Calculated properties

Crystal, Space group, Method, Result, experiment
Ba2La3Ti3NbO15, P3c1, r2SCAN meta-GGA, D_calc 6.10 g/cc; decomposition energy (negative if stable) 7 meV/atom; atomization energy per atom 6.79 eV atom⁻¹, -
V6O13, C2/m, r2SCAN+U, D_calc 3.92 g/cc; decomposition energy (negative if stable) -2 meV/atom; density of states at the Fermi level 0.10 per eV per atom, density 3.92 g/cm³
HgPb4, R-3m, r2SCAN meta-GGA, D_calc 11.33 g/cc; decomposition energy (negative if stable) 18 meV/atom; atomization energy per atom 2.32 eV atom⁻¹; density of states at the Fermi level 0.52 per eV per atom, "Hg0.2Pb0.8 (fcc solid solution, Fm-3m): density 11.8 g/cm³ (X-ray density)"
Sn3O4, P42/mbc, r2SCAN meta-GGA, D_calc 5.95 g/cc; atomization energy per atom 4.59 eV atom⁻¹, -
V3Sb, Pm-3m, r2SCAN meta-GGA, D_calc 7.60 g/cc; decomposition energy (negative if stable) 130 meV/atom; atomization energy per atom 4.29 eV atom⁻¹; density of states at the Fermi level 0.34 per eV per atom, -
SrTi2Nb2O6, P4/mmm, r2SCAN meta-GGA, D_calc 5.75 g/cc; decomposition energy (negative if stable) 28 meV/atom; atomization energy per atom 6.60 eV atom⁻¹; density of states at the Fermi level 0.15 per eV per atom, -
Cu3(AsO4)2, P-1, r2SCAN+U, D_calc 5.08 g/cc; decomposition energy (negative if stable) -18 meV/atom, "Cu3(AsO4)2 (lammerite, P21/c): density 5.18 g/cm³"
Zr2CoNi, Amm2, r2SCAN meta-GGA, D_calc 7.60 g/cc; decomposition energy (negative if stable) 47 meV/atom; atomization energy per atom 5.53 eV atom⁻¹; density of states at the Fermi level 0.80 per eV per atom, -